{"formula": "Cd4SSe2Te", "sg": "Pm", "xc": "PBE0", "theoretical largest eigenvalue gap in the neighborhood of the Fermi level [eV]": 1.954, "theoretical occupied-unoccupied gap [eV]": 1.954}
{"formula": "InAlSb2", "sg": "P3m1", "case": "(11-20) surface, 9.1 Å film", "xc": "GGA-PBEsol", "valence band maximum below the vacuum level [eV]": 4.9}